{"compound": "ScAsS3", "space_group": "Pnma, orthorhombic", "system": "Bi_{As} defect, 1-in-8 replacement", "method": "r²SCAN+rVV10", "remark": "doubtful: it includes the strain energy of another functional's geometry", "substitution energy [eV]": -0.92}
{"compound": "double perovskite NiMnLa2O6(010) surface", "space_group": "P2_1/c, monoclinic", "system": "8.1 Å thick film", "method": "HSEsol", "ionization potential (IP) [eV]": 6.49}
{"compound": "Sc-Ti-Pd compound ScTiPd2", "space_group": "P4/mmm, tetragonal", "system": "neutral Sc_{Pd} defect, 32-atom supercell", "method": "r2SCAN", "DOS near EF (about ±0.4 eV) [states/eV per atom]": 1.087}
{"compound": "CdGa4Bi4S", "space_group": "Cm", "system": "neutral Bi vacancy (site 3 of 4), 30-atom cell, from the pure elements", "method": "PET-OMat-S (machine-learned potential)", "formation energy [eV]": 1.50}
{"compound": "SnCdSe2", "space_group": "P4/mmm", "system": "(110) surface, 5.8 Å film", "method": "r2SCAN", "remark": "doubtful: it includes the strain energy of another functional's geometry", "surface energy γ [J/m²]": 0.23}
{"compound": "gasparite-(La) (lanthanum arsenate)", "system": "P_{As} defect, 1-in-4 replacement", "method": "r²SCAN+D3(BJ)", "remark": "doubtful: it includes the strain energy of another functional's geometry", "substitution energy [eV]": -4.06}
{"compound": "lanthanum iron silicide (LaFe2Si)", "space_group": "R3m, rhombohedral", "system": "(11-20) facet, 5.9 Å thick film", "method": "HSE06", "remark": "doubtful", "vacuum work function [eV]": 3.66}
{"compound": "Ca-Ni-Ga compound CaNi4Ga8", "space_group": "C2/m, monoclinic", "system": "Ge_{Ga} defect (site 3 of 4), 1-in-16 replacement", "method": "MACE-MPA-0 (machine-learned potential)", "substitution energy [eV]": 0.44}
{"compound": "UNi2As2", "space_group": "Cmme", "system": "Al substituting for Ni (5-fold site), 1 in 12", "method": "PBEsol", "unit-cell parameter a [Å]": 5.897, "lattice parameter b [Å]": 5.884, "c [Å]": 9.040, "average of the 5 shortest interatomic distances from the doping site [Å]": 2.466, "volume change per atom [%]": 1.703}
{"compound": "Ni-Fe compound NiFe", "system": "(110) slab, t_film ≈ 10 Å, surface ∥ parent {110}_cubic, outermost Fe → Mn", "method": "PBEsol", "average distance from each atom to its closest neighbor [Å]": 2.426, "out-of-plane distance between the outermost atoms [Å]": 8.870, "dNN between a substituted site and the rest of the film [Å]": 2.488}
{"compound": "Al2BAs3(010) surface", "space_group": "Imm2, orthorhombic", "system": "17.1 Å thick film", "method": "HSE12", "calculated band gap [eV]": 1.43}
{"compound": "calcium zinc germanide (Ca3Zn2Ge4)", "space_group": "C2/m, monoclinic", "system": "(110) facet, 11.7 Å thick film", "method": "SG4", "remark": "doubtful: it includes the strain energy of another functional's geometry", "surface energy γ [J/m²]": 0.87}
{"compound": "Sn2Pt2S3Se5", "space_group": "P3m1", "system": "neutral Pt vacancy (next to 6 Se), 48-atom cell", "method": "rVV10", "DOS near EF (about ±0.4 eV) [states/eV per atom]": 0.277}
{"compound": "Ca-Mg-Pt compound CaMg5Pt6", "space_group": "Cmmm, orthorhombic", "system": "Pb_{Mg} defect (site 2 of 3), 1-in-15 replacement", "method": "r²SCAN+rVV10", "DOS near EF (about ±0.4 eV) [states/eV per atom]": 0.236}
{"compound": "lead telluride (PbTe)", "space_group": "P6_3/mmc, hexagonal", "system": "(11-20) facet, 11.2 Å thick film", "lab value": "PbTe (Fm-3m): ionisation energy = 5 eV (sum of gap and electron affinity)", "method": "HSE06", "ionization potential (IP) [eV]": 4.56}
{"compound": "Zr-Ni-Al compound ZrNi2Al5", "space_group": "I4/mmm, tetragonal", "system": "Hf_{Zr} defect, 1-in-5 replacement", "method": "PBEsol", "DOS near EF (about ±0.4 eV) [states/eV per atom]": 0.313}